{"compound": "AgCo₃Ni₂", "space_group": "#187", "method": "HSE06", "density of states within about 0.2 eV of the Fermi level [states/eV per atom]": 0.421, "spin polarisation near the Fermi level [%]": -47.62, "largest spin moment on one atom [μB]": 2.051}
{"compound": "silyl rubidium (RbSiH₃)", "space_group": "#11", "system": "neutral H-site vacancy (site 2 of 2), 30-atom host supercell", "method": "TASK", "net spin moment of the cell [μB]": 0.998, "largest spin moment on one atom [μB]": 0.208}